First-principles data

| Compound | System | Functional | Result |
|---|---|---|---|
| the gas-phase silylation TaF5 + Si2Cl6 → Ta(SiCl3)F4 + SiCl3F | - | ωB97X-D3(BJ) | length of the reacting Ta–F bond in the first reactant 1.85 Å; Ta–F Mayer bond order in the first reactant (reacting bond) 1.07; Hirshfeld stockholder charge of the first reactant's tantalum atom 1.04 e; Si–Si distance of the second reactant's reacting bond 2.31 Å; Si-Si Mayer bond order (reacting bond, second reactant) 0.90; partial atomic charge (Hirshfeld) on the reacting silicon of the second reactant 0.24 e |
| gaseous TaFCl⁺ | triplet, cation of: chlorofluorotantalum | ωB97X-D3(BJ) | Ta–F distance 1.810 Å; Ta–Cl distance 2.197 Å; Cl–Ta–F valence angle 122 degrees |
| intermediate species in the vapor-phase ligand exchange of TaF5 with BCl3 producing TaClF4 and BCl2F | singlet state, old and new bonds both present | ωB97X-D3(BJ) | r(Ta–F) of the scissile bond 2.16 Å; Ta–F Mayer BO (bond cleaved in the reaction) 0.36; r(B–Cl) of the scissile bond 2.08 Å; B–Cl Mayer BO (bond cleaved in the reaction) 0.64; Ta-Cl bond distance (bond that forms during the reaction) 2.48 Å; Mayer bond order of the new Ta–Cl bond made by the reaction 0.69 |
| gas-phase reaction between TaF5 and CH3 yielding TaF4 and CH3F by abstraction | - | ωB97X-D3(BJ) | length of the reacting Ta–F bond in the first reactant 1.85 Å; Ta–F Mayer bond order in the first reactant (reacting bond) 1.07; Hirshfeld stockholder charge of the first reactant's tantalum atom 1.04 e |
| product complex (PC) for the ligand exchange TaF5(g) + AlH(CH3)2(g) → TaHF4(g) + Al(CH3)2F(g) | S = 0 | ωB97X-D3(BJ) | r(Ta–F) of the scissile bond 2.09 Å; Ta–F Mayer BO (bond cleaved in the reaction) 0.49; r(Al–H) of the scissile bond 4.08 Å; Al–H Mayer BO (bond cleaved in the reaction) 0.00; Ta-H bond distance (bond that forms during the reaction) 1.75 Å; Mayer bond order of the new Ta–H bond made by the reaction 1.00 |